Computed values

At the LDA level, Zr2Se (space group P63/mmc) shows a density of states within about 0.2 eV of the Fermi energy of 0.545 states/eV per atom.